crystal & space group & case & theory & remark & result \\
\hline
SmRhSn & P-62m & dilute Ru solute & r²SCAN & it replaces Rh; with a chemical potential of -1.03 eV for the replaced atom & heat of solution ΔH$_{sol}$ from the pure element -0.03 eV \\
manganese metasilicate (MnSiO$_{3}$) & No. 15 & - & r2SCAN+U & - & minimum Si–O interatomic distance 1.61 Å; minimum Mn–O interatomic distance 2.05 Å \\